DFT results

| Compound | Space group | System | Functional | Result | experiment |
|---|---|---|---|---|---|
| Ni$_{7}$Pt | Fm$\bar{3}$m, #225 | substitutional Au on the Ni site (next to 12 Ni), with 3.57% gold | DFT (PBE) | unit-cell parameter a 7.225 Å; mean distance between the dopant and its 12 nearest neighbours 2.628 Å; change in average atomic volume 1.632 % | - |
| InGaZnO4 | R3m | - | DFT-LDA | unit-cell parameter a 3.278 Å; c-axis lattice parameter 25.48 Å; density 6.596 g/cm^3; mean nearest-neighbour distance 1.961 Å; shortest nearest-neighbor distance 1.892 Å | InGaZnO4 (R-3m): density = 6.1 g/cm³ (single crystal, epitaxial film, X-ray reflectivity) |
| Co$_{2}$Pd | P$\bar{3}$m1, #164 | substitutional Ga on the Co site, 1 out of 18 | DFT-LDA | unit-cell parameter a 2.572 Å; c-axis lattice parameter 6.147 Å; mean distance between the dopant and its 12 nearest neighbours 2.575 Å; change in average atomic volume 0.702 % | - |
| Cd$_{2}$Zn$_{3}$Te$_{5}$ | I$\bar{4}$m2, #119 | substitutional I on the Te site (site 2 of 3), with 10% iodine | DFT (PBEsol) | unit-cell parameter a 4.434 Å; c-axis lattice parameter 31.72 Å; mean distance between the dopant and its 4 nearest neighbours 2.915 Å; change in average atomic volume 2.754 % | - |
| Na2LiCo3O6 | C2/m | - | DFT (PBE) | unit-cell parameter a 13.14 Å; unit-cell parameter b 2.906 Å; c-axis lattice parameter 6.066 Å; density 4.877 g/cm^3; mean nearest-neighbour distance 2.014 Å; angle β between the conventional lattice vectors a and c 106.7 degrees | - |
| Ga$_{4}$AlP$_{4}$As | Imm2, #44 | - | DFT (PBEsol) | unit-cell parameter a 3.881 Å; unit-cell parameter b 3.882 Å; c-axis lattice parameter 27.40 Å; density 4.060 g/cm^3; mean nearest-neighbour distance 2.369 Å; shortest nearest-neighbor distance 2.362 Å | - |
| HfSnS$_{2}$Se$_{2}$ | Cm, #8 | substitutional Cl on the Se site (site 3 of 3), with 25% chlorine | DFT (PBEsol) | unit-cell parameter a 13.12 Å; unit-cell parameter b 7.387 Å; c-axis lattice parameter 7.328 Å; mean distance between the dopant and its 3 nearest neighbours 2.744 Å; change in average atomic volume 1.930 % | - |
| spinel CdAl2S4 | Fd-3m | Mg substituting for Al, 25% Mg | DFT (PBEsol) | unit-cell parameter a 10.33 Å; mean distance between the dopant and its 6 nearest neighbours 2.539 Å; change in average atomic volume 2.264 % | - |
| GaAl$_{4}$PSb$_{4}$ | R3m, #160 | substitutional Pb on the Al site (site 2 of 4), 1 out of 16 | DFT (PBEsol) | unit-cell parameter a 4.294 Å; c-axis lattice parameter 52.17 Å; mean distance between the dopant and its 4 nearest neighbours 2.832 Å; change in average atomic volume 1.749 % | - |
| Co$_{3}$NiSi$_{8}$ | Cmmm, #65 | - | DFT (PBEsol) | unit-cell parameter a 7.538 Å; unit-cell parameter b 10.64 Å; c-axis lattice parameter 3.757 Å | - |
| InGaO3 | Cm | - | DFT (PBEsol) | unit-cell parameter a 12.20 Å; unit-cell parameter b 3.179 Å; c-axis lattice parameter 6.433 Å; density 6.445 g/cm^3; mean nearest-neighbour distance 1.955 Å; angle β between the conventional lattice vectors a and c 106.1 degrees | - |
| corundum-type Ga$_{2}$O$_{3}$ | - | substitutional Si on the Ga site, 1 out of 16 | DFT (PBE) | unit-cell parameter a 5.063 Å; c-axis lattice parameter 13.65 Å; mean distance between the dopant and its 6 nearest neighbours 1.850 Å; change in average atomic volume 0.268 % | - |
| CSi$_{5}$ | P$\bar{6}$m2, #187 | substitutional P on the Si site (site 5 of 5), 1 out of 30 | r2SCAN meta-GGA | unit-cell parameter a 3.581 Å; c-axis lattice parameter 17.97 Å; mean distance between the dopant and its 4 nearest neighbours 2.267 Å; change in average atomic volume -0.277 % | - |
| inverse spinel Cd$_{2}$SnO$_{4}$ | Imma, #74 | - | DFT (PBEsol) | unit-cell parameter a 6.417 Å; unit-cell parameter b 6.488 Å; c-axis lattice parameter 9.458 Å | - |
| ZrTa$_{2}$C$_{3}$ | P$\bar{3}$m1, #164 | - | DFT (PBEsol) | unit-cell parameter a 3.186 Å; c-axis lattice parameter 7.824 Å; density 11.81 g/cm^3; mean nearest-neighbour distance 2.239 Å; shortest nearest-neighbor distance 2.222 Å | - |
| Zn2SSe | P3m1 | P substituting for S (site 2 of 2), 12.5% P | DFT-LDA | unit-cell parameter a 3.835 Å; c-axis lattice parameter 12.65 Å; mean distance between the dopant and its 4 nearest neighbours 2.277 Å; change in average atomic volume -0.014 % | - |
| MoCoAl$_{10}$ | R$\bar{3}$, #148 | substitutional Pt on the Co site, 1 out of 4 | DFT-LDA | unit-cell parameter a 4.866 Å; c-axis lattice parameter 25.76 Å; mean distance between the dopant and its 12 nearest neighbours 2.774 Å; change in average atomic volume 1.009 % | - |
| Mg$_{2}$TiGeO$_{6}$ | R3, #146 | substitutional Ga on the Ge site, 1 out of 4 | r2SCAN meta-GGA | unit-cell parameter a 5.013 Å; c-axis lattice parameter 13.84 Å; mean distance between the dopant and its 6 nearest neighbours 1.995 Å; change in average atomic volume 0.688 % | - |
| Ga$_{4}$Al$_{2}$P$_{3}$N$_{3}$ | Pm, #6 | - | DFT (PBEsol) | unit-cell parameter a 6.071 Å; unit-cell parameter b 3.491 Å; c-axis lattice parameter 8.604 Å; density 4.260 g/cm^3; mean nearest-neighbour distance 2.050 Å; angle β between the conventional lattice vectors a and c 90.35 degrees | - |
| SnSi$_{5}$C$_{6}$ | Cm, #8 | substitutional B on the C site (site 5 of 6), with 16.7% boron | DFT (PBEsol) | unit-cell parameter a 12.04 Å; unit-cell parameter b 3.136 Å; c-axis lattice parameter 7.629 Å; mean distance between the dopant and its 4 nearest neighbours 2.044 Å; change in average atomic volume 3.042 % | - |
| clinocervantite (SbO$_{2}$) | - | substitutional Te on the Sb site (4-fold site), 1 out of 12 | DFT (PBEsol) | unit-cell parameter a 12.16 Å; unit-cell parameter b 4.902 Å; c-axis lattice parameter 5.417 Å; mean distance between the dopant and its 4 nearest neighbours 2.038 Å; change in average atomic volume 1.525 % | - |
| InCu$_{3}$O$_{2}$ | R$\bar{3}$m, #166 | - | DFT (PBEsol) | unit-cell parameter a 5.743 Å; c-axis lattice parameter 9.731 Å | - |
| rutile MgF$_{2}$ | - | substitutional Ag on the Mg site, -2.4% (001) epitaxial strain, dopant fraction 1/8 | DFT (PBEsol) | unit-cell parameter a 4.514 Å; c-axis lattice parameter 3.211 Å; mean distance between the dopant and its 6 nearest neighbours 2.166 Å; change in average atomic volume 3.371 % | - |
| Hf$_{2}$V$_{2}$S$_{3}$Se$_{5}$ | - | two-dimensional (2D) nanosheet | DFT (PBEsol) | unit-cell parameter a 3.446 Å; unit-cell parameter b 11.97 Å; mean nearest-neighbour distance 2.470 Å; thickness between the outermost atoms 3.312 Å; average distance between Hf and its 6 nearest neighbours 2.557 Å | - |